Computed values

| formula | symmetry | system | measured | method | remark | surface energy [J/m^2] |
|---|---|---|---|---|---|---|
| Cr4MnCu3O12(111) surface | Im-3 | - | - | r2SCAN | - | 1.28 |
| Mn6AlGe | P4/mmm | (001) surface | - | r2SCAN | - | 1.68 |
| silicon(IV) oxide(310) surface | I-42d | - | SiO2 (phase not stated): mean surface energy = 0.287 J/m² | r2SCAN | - | 0.99 |
| MgBe(SeO4)2 | P-4 | (210) surface | - | r2SCAN | perhaps lowered by a distortion | 0.67 |
| In8P6S3(001) surface | Imm2 | - | - | r2SCAN+rVV10 | may be polar | 0.87 |
| Cs5Ge2TeS6 | C2/m | (11-1) surface | - | r2SCAN | - | 0.13 |
| chromium disilicide(001) surface | I4/mmm | no spin | - | r2SCAN | - | 2.62 |
| CdTeO2F2(211) surface | I41md | - | - | r2SCAN | - | 0.33 |
| GaSn3Sb | C2/m | (60-1) surface | - | r2SCAN+rVV10 | - | 0.77 |
| Pt3BiO4(221) surface | Pm-3n | - | - | PBEsol | - | 0.41 |
| Co8Ni3Pt5 | P4/mmm | (111) surface | - | r2SCAN | - | 2.20 |
| Mn7V8LiK16H48(110) surface | Fm-3m | - | - | r2SCAN+rVV10 | - | 0.85 |
| Al2BeSiN4(110) surface | Pc | - | - | r2SCAN | may be polar | 2.38 |
| brannerite-type magnesium metavanadate(111) surface | C2/m | - | - | r2SCAN | - | 0.74 |
| akimotoite (magnesium metasilicate) | R-3 | (0001) surface | - | r2SCAN | - | 1.22 |
| hcp Fe | P63/mmc | (10-10) surface | Fe (α (bcc), Im-3m): mean surface energy = 2.2 J/m² | r2SCAN | - | 1.52 |
| Fe2LaSi2(103) surface | I4/mmm | no spin | - | PBEsol | - | 1.84 |
| potassium monoferrite(010) surface | Cc | - | - | r2SCAN | - | 0.61 |
| V4AlC4 | I4/m | (130) surface | - | r2SCAN | - | 1.61 |
| SnFe2CdO6(010) surface | Pbcm | - | - | r2SCAN+U | - | 1.18 |
| diiron trioxide(110) surface | Cmc21 | - | Fe2O3 (R-3c): mean surface energy = 1.35 J/m² (300 K) | r2SCAN+U | - | 0.79 |
| ReTa4Ba3O15(101) surface | P4/mbm | - | - | r2SCAN | perhaps lowered by a distortion | 1.14 |
| CoFeP(20-21) surface | P-62m | - | - | r2SCAN | - | 1.84 |
| WTaO4(101) surface | I41md | - | - | r2SCAN | - | 1.45 |
| MoTaKO6(100) surface | P4bm | - | - | r2SCAN+rVV10 | - | 0.89 |
| SnFe4MoTi2(103) surface | P4/mmm | - | - | r2SCAN | - | 2.23 |
| WIr2O6(21-31) surface | P321 | - | - | r2SCAN | may be polar | 1.86 |
| SnNiMn2(110) surface | F-43m | - | - | r2SCAN | - | 1.10 |
| Rb4Pd2O9As2(100) surface | P42/m | - | - | r2SCAN+rVV10 | - | 0.25 |
| Ni2In-type GaNiMn(10-13) surface | - | - | - | r2SCAN | - | 1.61 |
| MnF2 | Pbcn | (110) surface | - | r2SCAN+U | - | 0.60 |
| PdTiO4 | P2/c | (100) surface | - | r2SCAN | - | 1.33 |